## MnP-type palladium monosilicide, (100) facet, t_film = 8.3 Å
DFT (PBEsol) results
work function φ: 4.94 eV

## NbSSe3W [P3m1], neutral Nb-site vacancy, 24-atom supercell, referenced to the pure elements
DFT-LDA results
remark: doubtful: it includes the strain energy of another functional's geometry
defect formation enthalpy ΔHf: 5.05 eV

## In2O5P [P-1]
HSEsol results
theoretical width of the largest electronic gap close to EF: 2.944 eV
theoretical occupied-unoccupied gap: 2.944 eV

## double perovskite Ba2CaMoO6, (110) facet, t_film = 5.9 Å
r2SCAN meta-GGA results
IP: 4.91 eV

## PtSiTi [F-43m]
DFT (PBE) results
remark: doubtful
orientationally averaged electronic relative permittivity εr,∞: 18.27
directionally averaged long-wavelength refractive index: 4.275

## monoclinic diarsenic triselenide [P21/c], 2D slab, number of layers: 2
PBE+D3(BJ) results
electron affinity χ: 3.96 eV

## CdMg2O4Zn [P3m1], (11-20) facet, t_film = 8.3 Å
DFT (PBE) results
IP: 5.61 eV

## CuPd [R-3m]
WC results
remark: doubtful
near-Fermi-level density of states (DOS, window half-width ≈ 0.4 eV): 0.651 states/eV per atom

## GeO4Si [P21212], (010) facet, t_film = 4.7 Å
DFT (PBEsol) results
IP: 7.77 eV

## AlIn3Se4 [P1], sheet, 4 layers
rVV10 results
cleaving energy: 0.46 J/m2

## NaCl-type caesium iodide, (001) facet, t_film = 7.8 Å
r2SCAN+D4 results
remark: doubtful: it includes the strain energy of another functional's geometry
surface energy σ: 0.10 J/m2

## Ge2SiSn [Fmm2], (010) facet, hydrogen-terminated film, 9.9 Å thick
DFT (PBEsol) results
theoretical Eg: 0.54 eV

## FeB-type HfSi [Pnma], (001) surface, 10.5 Å film
DFT (PBE) results
work function φ: 4.04 eV

## Be3O4Zn [Amm2], (010) facet, t_film = 17.0 Å
PBE+D3(BJ) results
remark: doubtful: it includes the strain energy of another functional's geometry
surface energy σ: 1.43 J/m2

## Pd3Au2Ag [Amm2]
EAM (force field) results
GH: 38.80 GPa
modulus of elasticity (Hill average): 108.0 GPa
ω_max(Γ) of the simulation cell: 179.4 cm^-1

## AgAu [P4/mmm], (101) facet, t_film = 14.1 Å
DFT (PBE) results
remark: doubtful: it includes the strain energy of another functional's geometry
surface energy σ: 0.74 J/m2

## N5Sc4Y [C2/m], neutral Sc-site vacancy (site 2 of 2), calculated in a cell of 50 atoms
DFT (PBE) results
remark: doubtful
total spin moment ms of the cell: 0.947 μB

## As2BeGe [R3m]
optB88-vdW results
near-Fermi-level density of states (DOS, window half-width ≈ 0.2 eV): 0.058 states/eV per atom

## Br5Cs2ILiSb [Cm]
PET-OMat-S (machine-learned potential) results
remark: doubtful: the cell and its end members may not have kept one structure
mixing enthalpy with respect to Amm2 Cs2LiSbBr6 and Amm2 Cs2LiSbI6: -3.655 meV/atom

## stannic fluoride (SnF4) [I4/mmm], 2D slab, number of layers: 3
r2SCAN+D3(BJ) results
remark: doubtful
cleaving energy: 0.50 J/m2

## FeRu [P4/mmm]
DFT (PBE) results
elastic Debye temperature θD: 569.9 K

## 4H-Ag [P63/mmc], (10-10) surface, 5.1 Å film
CHGNet 0.3.0 (machine-learned potential) results
surface energy σ: 0.51 J/m2
experiment: Ag (Fm-3m): mean surface energy 1.1 J/m² (solid-vapour, at the melting point)

## yttrium indate (YInO3) [R32]
DFT (PBEsol) results
bulk elastic modulus: 157 GPa

## sodium sulfhydrate (NaHS) [P21/m], (010) facet, t_film = 9.0 Å
r2SCAN+D4 results
remark: doubtful: it includes the strain energy of another functional's geometry
surface energy σ: 0.37 J/m2